formula & space group & method & local spin moment on Ce [μ_B] & lab value \\
\hline
Ni$_3$Ce$_7$ & P6$_3$mc & AM05 & 0.00 & - \\
CeVO4 & I41/amd & revPBE & 0.80 & - \\
cerium tetraboride (CeB$_4$) & P4/mbm & LAK & 0.63 & - \\
CeRu2Si2 & I4/mmm & SCAN & 0.80 & - \\
Cu$_2$CeSi$_2$ & I4/mmm & PBEsol & 0.00 & ordered moment = 0.1 μB (ThCr2Si2 type, for Ce, A-type, slight Si excess, spin-density wave, approximate) \\
cerium(III) nitride (CeN) & Fm-3m & revTPSS & 0.25 & - \\
WCeO$_4$Cl & Pc & HSEsol & 0.95 & - \\
Os$_4$CeP$_{12}$ & Im-3 & AM05 & 0.00 & - \\